First-principles data

## ErCaCsBr6 (space group P312)
r2SCAN+rVV10 results
electric field gradient V_zz at Cs: -2.73 ×10²¹ V/m²
Cs-site field-gradient asymmetry parameter: 0.00
Cs quadrupolar coupling constant C_Q (absolute value): 0.226 MHz
highest ν_NQR(Cs): 0.049 MHz
electric field gradient V_zz at Ca: 0.092 ×10²¹ V/m²
Ca-site field-gradient asymmetry parameter: 0.00

## La4Ag2N (space group I4/mmm)
r2SCAN meta-GGA results
electric field gradient V_zz at Ag: 14.0 ×10²¹ V/m²
Ag-site field-gradient asymmetry parameter: 0.00
electric field gradient V_zz at N: 1.38 ×10²¹ V/m²
N-site field-gradient asymmetry parameter: 0.00
N quadrupolar coupling constant C_Q (absolute value): 0.682 MHz
highest ν_NQR(N): 0.512 MHz

## RaGa2As2O7 (space group R32)
r2SCAN meta-GGA results
electric field gradient V_zz at As: -25.7 ×10²¹ V/m²
As-site field-gradient asymmetry parameter: 0.00
As quadrupolar coupling constant C_Q (absolute value): 194 MHz
highest ν_NQR(As): 96.8 MHz

## C14H20N2O2S (space group P21)
r2SCAN+rVV10 results
electric field gradient V_zz at S: 3.13 ×10²¹ V/m²
S-site field-gradient asymmetry parameter: 0.17
S quadrupolar coupling constant C_Q (absolute value): 5.25 MHz
highest ν_NQR(S): 2.64 MHz